Simulation summary

Task: estimate the r2SCAN result for LiAgGeO2 (P42/mnm).
Answer: volume per atom 16 Å3/atom

Q: What does HSE06 give for Cs4Ag2VPS8 (P1)?
A: The volume per atom is 33 Å3/atom.

Task: estimate the r2SCAN result for Sr4CaTi4VN10 (P21/m).
Answer: volume per atom 14 Å3/atom

Task: estimate the r2SCAN result for Sc2WNiOs4B2 (P4/mbm).
Answer: volume per atom 13 Å3/atom

Task: estimate the r2SCAN+rVV10 result for TaCN3 (R-3).
Answer: volume per atom 10 Å3/atom

Q: What does r2SCAN give for V8Mn12C5 (Pmmm)?
A: The volume per atom is 12 Å3/atom.

Task: estimate the r2SCAN result for TlIn5S8 (C2/m).
Answer: volume per atom 24 Å3/atom

Q: What does r2SCAN+rVV10 give for SnNb2O7 (Cc)?
A: The volume per atom is 12 Å3/atom.